First-principles data

Crystal, Space group, System, Method, Remark, Result
trigonal ordered Sn0.125Ge0.75Si0.125, #156, "Al_Sn, 1 in 4", DFT-PBE, doubtful, density of states within about 0.4 eV of the Fermi level 0.087 states/eV per atom
tetragonal Ba2Mg4PbSb3, #115, -, r²SCAN+rVV10, doubtful: it includes the strain energy of another functional's geometry, energy of mixing from BaMg2Pb2 and BaMg2Sb2 in the P4/nmm structure 11.04 meV/atom
tetragonal Al3FeCo2Ni2, #107, -, SevenNet-l3i5 (machine-learned potential), -, shear modulus (Hill average) 56.60 GPa; Young's modulus (Hill average) 153.2 GPa; highest zone-centre vibration of the computed cell 315.0 cm⁻¹; Poisson's ratio (Hill average) 0.353; longitudinal speed of sound in a polycrystal 6.200 km/s; transverse speed of sound in a polycrystal 2.953 km/s
tetragonal Ni2MnFe, #123, -, DFT-PBE, -, lowest optical phonon at the zone centre (negative if imaginary) 145.8 cm⁻¹